Calculated properties

crystal  space group  case  method  remark  result
Ni$_5$Al$_3$  Cmmm, #65  randomly placed Al vacancies, 6.2 per 100 lattice sites, or 17% of the Al sites, begun with parallel moments  r2SCAN on PBEsol geometries  this functional tends to overestimate metals' moments  DOS at E$_F$ 0.38 states/(eV atom)
a bilayer of α-In2Se3-type Al2Te3 (fourfold side down) on α-In2Se3-type Al2Te3 (fourfold side up) in AcBbA CbBaC stacking  -  sites lettered from the bottom, anions in capitals  HSE06 on r2SCAN+rVV10 geometries  not checked against measurements  valence band edge position E$_V$ relative to E$_{vac}$ above the slab (at 0.30 of the path from Γ to M) -6.032 eV; contribution of layer 1 from the bottom to the valence band maximum 50 %; contribution of layer 2 from the bottom to the valence band maximum 50 %; lowest conduction-band energy referred to the vacuum above (at 0.91 of the way from the zone centre to M) -4.686 eV; share of the CBM partial charge density in layer 1 from the bottom 50 %; share of the CBM partial charge density in layer 2 from the bottom 50 %
Ag_Zr in a-Ru$_{50}$Zr$_{50}$  -  mean over sites  RPBE on r2SCAN geometries  not checked against measurements; a learned potential made the glass; only 1 site gave a value; sites were chosen for an easy hop of the host's atom  defect-pair binding energy with a neighbouring V_Zr (positive: attractive, negative: repulsive) -0.02 eV
a Ga vacancy with added 3 H near the interface of amorphous SiO2 on amorphous InGaZnO4  -  2.6 Å into the amorphous InGaZnO4 from interface 1  TASK  one site in one model; shallow levels aren't counted; includes a wider rearrangement of the stack  charge state stable throughout the band gap of amorphous InGaZnO$_4$ 0.00 e
α-alumina  -  magnesium replacing aluminum neighboring germanium replacing aluminum, charge -1, spin 1/2, about C3 symmetry, nucleus: O with 3 Al at 1.82 to 1.94 Å and 1 Ge at 2.04 Å, 2.04 Å from the atom with the most spin, mean of 3 alike  HSE  this charge is never the stable one  ¹⁷O A$_{iso}$ -134 MHz; electron–nuclear dipolar coupling constant T for ¹⁷O (A∥ = A$_{iso}$ + 2T) -19.5 MHz; ¹⁷O quadrupole coupling constant 2.43 MHz; EFG asymmetry parameter η 0.48; Voronoi atomic spin population ρ 0.120 electrons; atomic s spin population ρ$_s$ (PAW sphere) 0.015 electrons
glassy Al$_3$O$_3$N  -  reaction Al-N + HCl → Al-Cl + H-N of one molecule with one Al-N bond, at one 1.89 Å bond picked as typical, with the attacked Al bonded to 2 O and 2 N, and the leaving N to 4 Al at angles of 95°, 105° and 127° to the bond  r2SCAN on r2SCAN+rVV10 geometries  the same calculation in r2SCAN+rVV10 missed its lab check on reaction energies; a learned potential made the glass; other bonds change too; the search is unsure in glasses with a metal; the molecule falls apart with no barrier  E(product) − E(empty glass) − E(free molecule) 2.21 eV
clean W(110) surface  -  band of the antisymmetric deformation of CH3 bonded to Si and W (mixed with the umbrella of CH3 bonded to Si and W; the lower in wavenumber of 2 such; 2 modes per cell) at the reacting site after the step SiMe3(NMe2) → SiMe3* + NMe2*, 1.1 nm² cell  r2SCAN+rVV10  not checked against measurements; the product may have lower forms  I$_{IR}$ per cell (E ⊥ surface) 0.3 km/mol
MoF$_6$* → MoF$_5$* + F* on Si-terminated Mo$_3$Si(110) with 8.9 Si/nm² preadsorbed  -  1.35 nm² cell  harmonic transition-state theory on r2SCAN+rVV10//rev-vdW-DF2  the same calculation in rev-vdW-DF2 missed its lab check on clean surfaces' barriers; may be too fast, as any rise to the separated fragments isn't counted; further bonds break past the saddle  log10 of the rate constant of the forward reaction in s⁻¹ at 200 °C 8.1; log10 of the rate constant of the forward reaction in s⁻¹ at 300 °C 8.8; log10 of the rate constant of the forward reaction in s⁻¹ at 400 °C 9.3; log10 of the reactive sticking coefficient at 300 °C 0.0